With r²SCAN, we obtain for Ti₄C₃Bi (space group #12) a theoretical density of 6.55 g/cc, a formation energy with respect to competing phases of 23 meV atom⁻¹, a cohesive energy per atom of 6.30 eV per atom and a total DOS at the Fermi energy of 0.30 per eV per atom.
Calculations on the Co-Ir-Ga compound CoIrGa₂ (space group #225) (spin-paired calculation) with r²SCAN yield a theoretical density of 12.63 g/cc, a cohesive energy per atom of 4.67 eV per atom and a total DOS at the Fermi energy of 0.54 per eV per atom.
With r²SCAN, we obtain for lithium silicide (Li₁₇Si₁₂) (space group #217) a theoretical density of 1.74 g/cc, a cohesive energy per atom of 3.08 eV per atom and a total DOS at the Fermi energy of 0.202 per eV per atom.
With r²SCAN, we obtain for CaY₂Be₂P₄ON₁₀ (space group #7) a theoretical density of 3.98 g/cc, a formation energy with respect to competing phases of 39 meV atom⁻¹ and a cohesive energy per atom of 5.53 eV per atom.
With r²SCAN, we obtain for Ni8Zn8B (space group I4/mmm) a theoretical density of 8.52 g/cc, a formation energy with respect to competing phases of 63 meV atom⁻¹, a cohesive energy per atom of 3.42 eV per atom and a total DOS at the Fermi energy of 0.33 per eV per atom.
With r²SCAN, we obtain for LuNb3O6 (space group Cm) a theoretical density of 7.10 g/cc and a cohesive energy per atom of 6.82 eV per atom.
Calculations on scandium hafnium nitride (Sc₄HfN₅) (space group #87) with r²SCAN yield a theoretical density of 6.26 g/cc, a formation energy with respect to competing phases of -1 meV atom⁻¹, a cohesive energy per atom of 6.84 eV per atom and a total DOS at the Fermi energy of 0.14 per eV per atom.
With HSE06, we obtain for the Mg-Ni-Zn compound Mg₂NiZn₃ (space group #166) a theoretical density of 5.46 g/cc and a formation energy with respect to competing phases of -46 meV atom⁻¹.